Computed values

crystal, functional, remark, valence band offset (film relative to the substrate) [eV], conduction band offset (film relative to the substrate) [eV]
SiGe(110) [F-43m]/Si₃Ge(112) [P-4m2] [diamond structure (110)] heterostructure, r2SCAN+rVV10, not checked against measurements, 0.18, 0.41
InGaP₂(100) [P-4m2] [zincblende (110)]/InS(010) [Pnnm] heterostructure, r2SCAN+rVV10 with HSE06 band edges, -, 0.16, 0.06
Pa-3 RuTe2(111) on P63/mmc MoS2(0001), r2SCAN+rVV10 with HSE06 band edges, -, -0.28, -1.02
GaN(10-10) [P6₃mc]/KCuO₂(110) [Cmcm] heterostructure, r2SCAN+rVV10 with HSE06 band edges, -, 1.53, 1.79
NaBiO₃(0001) [R-3]/Sr₃Ti₂O₇(001) [I4/mmm] heterostructure, r2SCAN+rVV10 with HSE06 band edges, -, -2.48, -3.29
RbLaSe₂(10-11) [R-3m]/InGaAs₂(100) [P-4m2] [zincblende (110)] heterostructure, r2SCAN+rVV10 with HSE06 band edges, -, -1.11, 1.20
"InGaP₂(100) [P-4m2] [zincblende (110)]/Si₃Ge(112) [P-4m2] [diamond structure (110)] heterostructure, fit 2", HSE06, not checked against measurements, -0.45, 0.50
Pbca PdS2(001) on Ibam SiSe2(010), r2SCAN+rVV10 with HSE06 band edges, -, 1.11, -0.64
SrTiO₃(110) [Pm-3m]/GdTaO₄(001) [P2/c] heterostructure, r2SCAN+rVV10 with HSE06 band edges, 4f levels left out, 0.74, -1.53
Ca₂Ge(100) [Pnma]/Na₂PtO₂(001) [Immm] heterostructure, r2SCAN+rVV10 with HSE06 band edges, -, 2.65, 0.16
InTaO₄(010) [P2/c]/ZnO(10-10) [P6₃mc] heterostructure, r2SCAN+rVV10 with HSE06 band edges, -, -1.26, 1.57
Si₂CN₄(100) [Aea2]/Sr₄As₂O(001) [I4/mmm] heterostructure, r2SCAN+rVV10 with HSE06 band edges, -, -3.40, 0.62
YScO₃(110) [Pnma]/PbO(100) [Pbcm] heterostructure, r2SCAN+rVV10 with HSE06 band edges, -, -0.61, 2.80
ZnSe(110) [F-43m]/Ag₂O(110) [Pn-3m] heterostructure, r2SCAN+rVV10 with HSE06 band edges, -, 0.23, 1.55
Ca₂Ta₂O₇(110) [Fd-3m]/Au₂O₃(010) [Fdd2] heterostructure, r2SCAN+rVV10 with HSE06 band edges, -, 0.68, 1.89
C2/m HgCdO2(11-1) on P-4m2 InGaP2(100) [zincblende (110)], r2SCAN+rVV10 with HSE06 band edges, -, -1.32, -1.25